At the r2SCAN+rVV10 level, a randomly mixed alloy of Cd$_{0.486}$Mg$_{0.514}$Te (space group F$\bar{4}$3m) shows a cell volume per atom of 34.0 Å³ per atom.